Calculated properties

Within r2SCAN, triclinic PbSn$_2$ZnSe$_2$S$_2$ [P1] (remark: doubtful: it includes the strain energy of another functional's geometry) is found to have a mixing energy relative to PbSn$_2$ZnS$_4$ and PbSn$_2$ZnSe$_4$ in the Cm structure of 6.481 meV per atom.
Within PBEsol, PbSn2ZnSe3S [P1] is found to have a mixing energy relative to PbSn$_2$ZnS$_4$ and PbSn$_2$ZnSe$_4$ in the Cm structure of 10.29 meV per atom.